Crystal  Symmetry  System  Method  Remark  Result
MgCdZnO₃  P3m1  -0.75% axial strain in the [1-100] direction  DD-r2SCANH  -  theoretical smallest valence-to-conduction band gap at the same k-point 2.288 eV
CsRbAs₂F₈  C2  -  HSE06 hybrid DFT  doubtful: it includes the strain energy of another functional's geometry  enthalpy of mixing ΔH_mix from the C2 end members CsAsF₄ and RbAsF₄ 0.386 meV/atom
V3Zn  Pm-3n  -  MACE-MPA-0 (machine-learned potential)  -  volume 13.5 Å^3/atom
LuMgNO  P4/mmm  -  WC  -  direction-averaged hole mass mh (harmonic mean) 0.242 m₀